According to r2SCAN meta-GGA, Ca2MnBiO6 (calcium manganese bismuth oxide) in C2/m, monoclinic (remark: not the ground state) has a lattice constant a of 9.529 Å, a lattice constant b of 5.586 Å, a lattice constant c of 5.613 Å, a density of 5.903 g/cm³, a mean distance to the nearest neighbour of 2.028 Å and a β of the conventional cell of 124.0 °.
At the BEEF-vdW level, IrCoGe2 (iridium cobalt germanide) in Fm-3m, cubic shows a largest spin moment on one atom of 1.236 μB.
According to r2SCAN meta-GGA, a Si(N) center in KNCO in R3m, rhombohedral (1/16 substitution) has a theoretical widest gap near the Fermi level of 2.486 eV and a theoretical gap between filled and empty levels of 0.000 eV.
According to rVV10, a (010) thin film of AuAsTe (approximately 8 Å thick, indexed in the ordered unit cell, with Bi on the outermost As sites) has a work function of 4.44 eV.
At the HSE06 hybrid DFT level, an Au(Cu) center in ZrRhCuSi2 (zirconium rhodium copper silicide) in I-4m2, tetragonal (1/5 substitution) shows a density of states within about 0.4 eV of the Fermi level of 0.346 states/eV per atom.
According to SOGGA, a Sr(i) (q = 0) center in SrMg2Ti2O7 (strontium magnesium titanium oxide) in Imm2, orthorhombic (24-atom supercell) (remark: doubtful: the moment doesn't fit the electron count, so bands are partly filled on this k-mesh) has a net spin moment of the cell of 0.505 μB and a largest spin moment on one atom of 0.128 μB.
At the HSE06 hybrid DFT level, the (101) surface of Ta5Nb4Pt in P4/mmm (9.6 Å film) shows a theoretical band gap of 0.00 eV.
According to r2SCAN+SOC, a Va(V) (q = 0) center in Hf3VC4 (hafnium vanadium carbide) in Pm-3m, cubic (32-atom supercell) has a density of states within about 0.4 eV of the Fermi level of 0.247 states/eV per atom.
At the r2SCAN+rVV10 level, the (11-20) intermetallic CrIr surface in P-6m2, hexagonal (4.0 Å thick layer) shows a largest spin moment on one atom of 3.917 μB.
At the r2SCAN+SOC level, HfTa2N in P4/nmm shows a density of states within about 0.4 eV of the Fermi level of 0.631 states/eV per atom.
According to DFT (PBEsol), KLi2SbSe4 in I-42m has a lowest optical phonon at the zone centre (negative if imaginary) of 44.90 cm⁻¹.
According to HISS, the (001) surface of LiTlHgTe2 in C2/m (9.1 Å film) (remark: doubtful: it includes the strain energy of another functional's geometry) has a surface energy of 0.11 J/m2.